Computed values

We ran DFT-r2SCAN on BaSr2RhO5 (Immm) and found that its N(E) within ~0.2 eV of E_F is 0.272 states/eV per atom, its spin polarization near the Fermi level is -78.55 % and its maximum local spin moment is 0.566 μ_B.

We ran sX-LDA on the (100) surface of InGaPSb (Pmm2) (6.3 Å film) and found that its VBM depth below vacuum is 4.82 eV.

When a Sn_Ta center (14-fold site) in Ta5Al3 (Fmmm, orthorhombic) (1 out of 20) is calculated with r²SCAN+rVV10+SOC, the N(E) within ~0.4 eV of E_F is 0.426 states/eV per atom.

We ran r²SCAN+rVV10 on a nanosheet of Mo3S3SeTe2 (Cm, monoclinic) (number of layers: 1) (remark: doubtful) and found that its VBM depth below vacuum is 5.08 eV.

We ran DFT-r2SCAN on Ti2TaCo3 (001) (Imma, orthorhombic) (film thickness 11.8 Å) and found that its theoretical energy band gap is 0.00 eV.

We ran SCAN+rVV10 on Ag substituting for Ru in Ru3Pt (P63/mmc) (1 in 18) (remark: doubtful: it includes the strain energy of another functional's geometry) and found that its energy of substitution is 1.47 eV.

When a V_Co^{0} center in Ti5Mn4Co (P4/mmm, tetragonal) (40-site supercell) is calculated with DFT-PBEsol, the spin polarization near the Fermi level is -24.96 %.

We ran DFT-PBEsol on wolframite-type gallium tantalate (010) (film thickness 5.6 Å) (remark: doubtful: the cells may differ in a second way, such as a distortion that only some of them made, so their differences needn't come from the stated change) and found that its VBM depth below vacuum is 7.47 eV.

We ran HSE03 on BeCdO2 (110) (I-42d, tetragonal) (film thickness 6.5 Å) and found that its theoretical energy band gap is 2.96 eV.

When Pd2Cu2InSn (100) (I4mm, tetragonal) (film thickness 3.8 Å) is calculated with vdW-DF2, the N(E) within ~0.2 eV of E_F is 0.419 states/eV per atom.

We ran DFT-HSE06 on ordered Cd0.4Zn0.6Se (100) (I-4m2, tetragonal) (film thickness 6.1 Å) and found that its theoretical energy band gap is 2.47 eV.

When a Li_Cd center in double perovskite Ba2CdWO6 (Fm-3m, cubic) (1 out of 4) is calculated with r²SCAN+D3(BJ) (remark: doubtful), the energy of substitution is 0.32 eV.

When Ti2Al3Pt3 (Pmmn, orthorhombic) is calculated with BEEF-vdW, the formation energy per atom is -0.71 eV/atom.

We ran DFT-r2SCAN on a V_Sn^{0} center (site 4 of 8) in Au3Cu4InSn8 (P3m1, trigonal) (48-site supercell) and found that its average displacement of first-nearest-neighbor atoms away from the defect site is 0.088 Å and its maximum change in position of a host atom is 0.321 Å.

We ran DFT-r2SCAN on a Ge_Ir^{0} center (site 2 of 3) in La2FeIr4Ge3 (P-4m2, tetragonal) (30-site supercell) (remark: not the ground state) and found that its N(E) within ~0.4 eV of E_F is 0.609 states/eV per atom, its spin polarization near the Fermi level is -19.47 %, its net spin magnetic moment per cell is 8.446 μ_B and its maximum local spin moment is 3.024 μ_B.

We ran MACE-MPA-0 (machine-learned potential) on a neutral Ni vacancy in Ir3NiSi2 (P-4m2) (24-atom cell, from the pure elements) and found that its formation enthalpy is 1.39 eV.

We ran DFT-PBEsol on a Ba_Y center in Y2C3N6 (R-3c, rhombohedral) (1 out of 8) and found that its net spin magnetic moment per cell is 1 μ_B and its maximum local spin moment is 0.052 μ_B.

When NaCaP (F-43m, cubic) is calculated with DFT-PBEsol, the lowest optical-branch frequency at the BZ center (negative for an imaginary mode) is 201.3 cm^-1.

When a (11-20) film of BaZnGe (about 9 Å thick, with La for the outermost Ba) is calculated with optB88-vdW, the theoretical energy band gap is 0.00 eV.

When a neutral Y vacancy (next to 3 Ge and 3 Te) in Y6Ge2BiTe3 (C2/m) (36-atom cell) is calculated with DFT-HSE06, the N(E) within ~0.4 eV of E_F is 0.172 states/eV per atom.

We ran v2-sregTM on the (10-10) surface of Hf2VC3 (P-3m1) (5.5 Å film) and found that its workfunction is 3.49 eV.

We ran DFT-r2SCAN on a P_N center (next to 5 Ti and 1 V) in Ti5VC3N3 (Pm, monoclinic) (1 out of 6) and found that its energy of substitution is 3.53 eV.

We ran DFT (LDA) on a sheet of HfSnPtS6 and found that its electron affinity χ is 5.28 eV.

When a Pd_i^{0} center in Pd3AuSn2Sb6 (R-3, rhombohedral) (24-site supercell) is calculated with DFT-HSE06, the N(E) within ~0.4 eV of E_F is 0.345 states/eV per atom.